First-principles data

Cd6Cs3Rb3AsP5 (space group P31m) was studied in r2SCAN, where its V/N equals 31.8 A^3/atom.

PtLaSbO6 (space group P312) (-1.6% biaxial strain in the (10-10) plane) was studied in HSE06, where its theoretical Eg^dir equals 4.325 eV, its strain energy equals 5.090 meV atom⁻¹ and its direction-averaged in-plane stress σip (positive for tension) equals -3.452 GPa.

Within PET-MAD-S 1.6 (machine-learned potential), AuNi3O (space group Pm-3m) is found to have a wavenumber of the lowest-lying optical phonon at the Brillouin zone centre (negative if imaginary) of 132.6 cm⁻¹.

ordered Mg0.5Zn0.5La2Ag (space group R-3m) (+1% uniaxial strain along [0001]) was studied in HSE06, where its V/N equals 29.0 A^3/atom.

Within MACE-MPA-0 (machine-learned potential), Al2CaP2 (space group P63/mmc) is found to have a ΔEf of -0.74 eV/atom.

Al3CrNi2O8 (space group R-3m) was studied in HSE06 (remark: doubtful: it includes the strain energy of another functional's geometry), where its ΔEf equals -2.55 eV/atom.

Within r2SCAN+D3(BJ), SnHf4S3Se7 (space group P3m1) is found to have a theoretical Eg of 0.59 eV.

Within PBEsol, AuBaO2 (space group Cmmm) is found to have a DOS near EF (about ±0.2 eV) of 0.477 states/eV per atom, a Hill shear modulus of 26.03 GPa, a Young's modulus (Voigt–Reuss–Hill average) of 70.88 GPa, a Poisson's ratio from the Hill-averaged bulk and shear moduli of 0.361, a polycrystalline longitudinal sound velocity of 3.732 km s⁻¹ and a vt (polycrystal) of 1.739 km s⁻¹.

C2H10N2S5 (space group P21212) was studied in rVV10, where its direction-averaged hole mass mh (harmonic mean) equals 3.216 m_e.

InHg2AgSe4 (space group C2) was studied in PET-MAD-S 1.6 (machine-learned potential), where its V/N equals 28.8 A^3/atom.

Cr2MoS2Se4 (space group P3m1) was studied in HSE06, where its threshold energy for strong absorption (10 per micrometer) equals 1.556 eV, its reflectance at 589 nm equals 41.61 %, its refractive index n (λ = 589 nm) equals 4.215, its k (589 nm) equals 1.297, its refractive index n (λ = 193 nm) equals 1.343 and its k (193 nm) equals 2.129.

Within LDA, AuAg2Sb4 (space group C2/m) is found to have a V/N of 24.0 A^3/atom.

Within SevenNet-0 (machine-learned potential), double perovskite NbLa2LiO6 is found to have a wavenumber of the lowest-lying optical phonon at the Brillouin zone centre (negative if imaginary) of 60.20 cm⁻¹.

Al3RhRu2 (space group P4/mmm) was studied in PET-OMAD-S (machine-learned potential), where its V/N equals 13.1 A^3/atom.

Within r2SCAN, He (space group Fm-3m) is found to have an electron effective mass of 1.11 m_e.

Pt4Se (space group P-421c) was studied in LDA, where its theoretical Eg equals 0.00 eV.